DFT results

[r2SCAN+rVV10 with HSE06 band edges] F-43m ZnTe(110) on Pnma BaCeO3(001): hole barrier from ZnTe into BaCeO3 = 2.25 eV, electron barrier from BaCeO3 into ZnTe = 0.385 eV
[r2SCAN+rVV10 with HSE06 band edges] La2O2S(01-11)/monoclinic BiVO4(110) interface, fit 2: hole barrier from La2O2S into BiVO4 = 0.800 eV, electron barrier from BiVO4 into La2O2S = 1.74 eV
[r2SCAN+rVV10 with HSE06 band edges] Cmc21 Si2N2O(110) on R3m Sb2TeSe2(0001): hole barrier from Si2N2O into Sb2TeSe2 = -1.55 eV, electron barrier from Sb2TeSe2 into Si2N2O = 4.60 eV
[r2SCAN+rVV10 with HSE06 band edges] P42/mnm GeO2(100) on Pnma ScAlO3(001): hole barrier from GeO2 into ScAlO3 = 0.425 eV, electron barrier from ScAlO3 into GeO2 = -2.36 eV
[r2SCAN+rVV10 with HSE06 band edges] K2SnCl6(110)/Rb2S5(001) interface: hole barrier from K2SnCl6 into Rb2S5 = -3.03 eV, electron barrier from Rb2S5 into K2SnCl6 = -2.09 eV
[r2SCAN+rVV10 with HSE06 band edges] YSF(10-10)/rhombohedral BaTiO3(11-20) interface: hole barrier from YSF into BaTiO3 = 1.63 eV, electron barrier from BaTiO3 into YSF = 1.50 eV
[r2SCAN+rVV10 with HSE06 band edges] I-42d AgAlTe2(101) on Pnma Sb2S3(100): hole barrier from AgAlTe2 into Sb2S3 = 0.695 eV, electron barrier from Sb2S3 into AgAlTe2 = 0.873 eV
[r2SCAN+rVV10 with HSE06 band edges] LaCuO2(01-12)/BaZrO3(100) interface: hole barrier from LaCuO2 into BaZrO3 = 1.07 eV, electron barrier from BaZrO3 into LaCuO2 = 0.209 eV
[r2SCAN+rVV10 with HSE06 band edges] RbSmO2(10-14)/TiO2(110) [P42/mnm] interface (remark: 4f levels left out): hole barrier from RbSmO2 into TiO2 = 1.98 eV, electron barrier from TiO2 into RbSmO2 = 3.49 eV
[r2SCAN+rVV10 with HSE06 band edges] BaS(100)/BaSnO3(100) interface: hole barrier from BaS into BaSnO3 = 1.11 eV, electron barrier from BaSnO3 into BaS = 1.59 eV
[r2SCAN+rVV10 with HSE06 band edges] tetragonal PbTiO3(100)/InGaZnO4(11-20) interface: hole barrier from PbTiO3 into InGaZnO4 = 0.839 eV, electron barrier from InGaZnO4 into PbTiO3 = 0.710 eV
[r2SCAN+rVV10 with HSE06 band edges] P213 RuSi(110) on F-43m AlP(110): hole barrier from RuSi into AlP = 1.44 eV, electron barrier from AlP into RuSi = -0.132 eV
[r2SCAN+rVV10 with HSE06 band edges] P2/c ScNbO4(010) on I-42d CuInSe2(101): hole barrier from ScNbO4 into CuInSe2 = -2.64 eV, electron barrier from CuInSe2 into ScNbO4 = 1.75 eV
[r2SCAN+rVV10 with HSE06 band edges] ZnTe(111)B/rhombohedral Al2O3(0001) interface, fit 2: hole barrier from ZnTe into Al2O3 = 2.52 eV, electron barrier from Al2O3 into ZnTe = -3.64 eV
[r2SCAN+rVV10 with HSE06 band edges] tetragonal ZrO2(100)/CdTe(110) interface: hole barrier from ZrO2 into CdTe = -2.41 eV, electron barrier from CdTe into ZrO2 = 1.99 eV
[r2SCAN+rVV10 with HSE06 band edges] MgTe2(100)/Si2CN4(100) interface: hole barrier from MgTe2 into Si2CN4 = 1.74 eV, electron barrier from Si2CN4 into MgTe2 = -2.28 eV
[r2SCAN+rVV10 with HSE06 band edges] Ca2Sn(100)/BaTe(100) interface: hole barrier from Ca2Sn into BaTe = 1.51 eV, electron barrier from BaTe into Ca2Sn = -0.159 eV
[r2SCAN+rVV10 with HSE06 band edges] Li3Sb(111)/hexagonal MoTe2(0001) interface: hole barrier from Li3Sb into MoTe2 = 1.02 eV, electron barrier from MoTe2 into Li3Sb = 0.836 eV
[r2SCAN+rVV10 with HSE06 band edges] RbHgF3(100)/CaS(100) interface: hole barrier from RbHgF3 into CaS = -1.15 eV, electron barrier from CaS into RbHgF3 = -2.32 eV
[r2SCAN+rVV10 with HSE06 band edges] TeO3(11-20)/MgPdF6(11-20) interface, fit 4: hole barrier from TeO3 into MgPdF6 = 0.636 eV, electron barrier from MgPdF6 into TeO3 = -0.454 eV
[r2SCAN+rVV10 with HSE06 band edges] BaZnO2(10-10)/TiO2(110) [P42/mnm] interface: hole barrier from BaZnO2 into TiO2 = -0.0183 eV, electron barrier from TiO2 into BaZnO2 = 0.587 eV
[r2SCAN+rVV10 with HSE06 band edges] ZnSe(110)/TiO2(112) [I41/amd] interface: hole barrier from ZnSe into TiO2 = 2.91 eV, electron barrier from TiO2 into ZnSe = 1.66 eV
[r2SCAN+rVV10 with HSE06 band edges] P21/c LaTaO4(001) on Pnma NaMgF3(001): hole barrier from LaTaO4 into NaMgF3 = 3.22 eV, electron barrier from NaMgF3 into LaTaO4 = -1.39 eV
[r2SCAN+rVV10 with HSE06 band edges] InF3(10-14)/Ca2Nb2O7(110) interface: hole barrier from InF3 into Ca2Nb2O7 = -4.11 eV, electron barrier from Ca2Nb2O7 into InF3 = -0.600 eV
[r2SCAN+rVV10 with HSE06 band edges] Rb2Se(110)/Si(110) interface, fit 4: hole barrier from Rb2Se into Si = -1.64 eV, electron barrier from Si into Rb2Se = -0.121 eV
[r2SCAN+rVV10 with HSE06 band edges] GeSe(001)/HfO2(010) [Pbca] interface: hole barrier from GeSe into HfO2 = 3.84 eV, electron barrier from HfO2 into GeSe = -0.843 eV
[r2SCAN+rVV10 with HSE06 band edges] Pm-3m BaSnO3(100) on Pm-3m Mg3NF3(100): hole barrier from BaSnO3 into Mg3NF3 = -0.262 eV, electron barrier from Mg3NF3 into BaSnO3 = -3.16 eV
[r2SCAN+rVV10 with HSE06 band edges] OsP2(101)/Ge(110) interface, fit 3: hole barrier from OsP2 into Ge = -0.521 eV, electron barrier from Ge into OsP2 = 0.185 eV
[r2SCAN+rVV10 with HSE06 band edges] CaMg2As2(10-11)/orthorhombic CsPbBr3(010) interface: hole barrier from CaMg2As2 into CsPbBr3 = 0.901 eV, electron barrier from CsPbBr3 into CaMg2As2 = 1.08 eV
[r2SCAN+rVV10 with HSE06 band edges] RbLuS2(10-14)/BaAgP(0001) interface, fit 2: hole barrier from RbLuS2 into BaAgP = -3.03 eV, electron barrier from BaAgP into RbLuS2 = -0.528 eV
[r2SCAN+rVV10 with HSE06 band edges] P63/mmc WSe2(0001) on P-421m BaS3(100): hole barrier from WSe2 into BaS3 = 0.704 eV, electron barrier from BaS3 into WSe2 = -0.332 eV
[r2SCAN+rVV10 with HSE06 band edges] F-43m ZnSe(110) on I-42m Cu2ZnGeSe4(101), fit 3: hole barrier from ZnSe into Cu2ZnGeSe4 = -0.927 eV, electron barrier from Cu2ZnGeSe4 into ZnSe = 0.619 eV